DFT results

HSE03 run on Na3As-type sodium antimonide finished: theoretical widest gap in the density of states around E_F = 0.937 eV, theoretical energy gap between occupied and unoccupied states = 0.937 eV; vs expt.: band gap = 1.1 eV (α)